crystal	symmetry	case	functional	remark	result
MgScIrNi	F-43m	-	HISS	-	volume 15.1 Å³ per atom
BaLaMg2	P4/mmm	-	DFT-LDA	without LO-TO splitting	highest zone-center phonon frequency 192 cm⁻¹
HfZr2TiO8	I-42m	+1% equibiaxial strain in (001)	PBEsol+DMFT	-	largest lasting moment of a d shell in the paramagnet 0.000 μB; largest instantaneous moment of a d shell 1.184 μB
V4C2AsSe	P-6m2	-	r2SCAN meta-GGA	-	density of states within about 0.2 eV of the Fermi level 0.652 states/eV per atom
AgCuS	P63/mmc	same cell size and shape as NaCuS	HSE03	-	density of states within about 0.2 eV of the Fermi level 0.044 states/eV per atom
Li3InAl2Se6	I-4	-	GGA-PBEsol	-	static dielectric constant 8.0
Sc3ZrCu2	P4/mmm	+1.2% biaxial strain in the (001) plane	PET-OMat-S (machine-learned potential)	without LO-TO splitting	highest zone-center phonon frequency 210 cm⁻¹
rhombohedral CuScO2	-	-	HSE06 hybrid DFT	doubtful: the cell isn't fully relaxed	density of states within about 0.2 eV of the Fermi level 0.547 states/eV per atom; spin polarisation near the Fermi level -56.75 %; largest spin moment on one atom 0.781 μB